First-principles data

crystal  symmetry  functional  remark  hole eff. mass (directional harmonic avg.) [mₑ]
Tl<sub>2</sub>ReCl<sub>2</sub>Br<sub>4</sub>  C2/m, No. 12  optB88-vdW  not the ground state; doubtful  2.126
MgGePAs  I2<sub>1</sub>2<sub>1</sub>2<sub>1</sub>, No. 24  HSE06 hybrid DFT  -  0.261